DFT results

With DFT (LDA), we obtain for CuInO (C2/c, #15) (at 2.5 GPa) an electronic density of states near the Fermi level (within about 0.4 eV) of 0.217 states/eV per atom.
Calculations on NbTaSc2N4 (P3m1, #156) (at 2.5 GPa) with DFT (LDA) yield an electronic density of states near the Fermi level (within about 0.4 eV) of 0.123 states/eV per atom.